Computed values

Crystal & Theory & Smallest cross-interface atomic separation [Å] & Interface dipole barrier [eV] \\
\hline
BaO(100) on a Si(100) substrate & r2SCAN+rVV10 & 1.76 & -4.10 \\
Al(110) on a BaCu2Se2(100) substrate, lattice match 2 & r2SCAN+rVV10 & 2.36 & -0.160 \\
Fe3O4(100) on a ThCl4(001) substrate & r2SCAN+rVV10 & 2.25 & -0.394 \\
Nb2Se(001) on a BaSiF6(10-10) substrate & r2SCAN+rVV10 & 2.33 & 0.468 \\
Cmcm BaPd(010) on R-3m MgCN2(01-12) & r2SCAN+rVV10 & 2.91 & -0.191 \\
BaMoO3(100) on a Si(100) substrate, lattice match 3 & r2SCAN+rVV10 & 1.69 & -1.30 \\
Ta4AlC3(0001) on a rhombohedral Ga2O3(01-12) substrate, lattice match 2 & r2SCAN+rVV10 & 2.13 & 0.863 \\
NiFe2O4(011) [spinel (111)] on a Ba3P2O8(0001) substrate & r2SCAN+rVV10 & 2.80 & 1.78 \\
Ta(100) on a BaSe(100) substrate & r2SCAN+rVV10 & 2.80 & 1.50 \\
MgO(100) on a CuAlTe2(001) substrate & r2SCAN+rVV10 & 3.10 & -0.230 \\
Ti5Si3(10-10) on a SiC(110) (F-43m) substrate & r2SCAN+rVV10 & 2.29 & -1.41 \\
Lu(10-10) on a Ga2AsP(100) [zincblende (110)] substrate & r2SCAN+rVV10 & 2.53 & -0.972 \\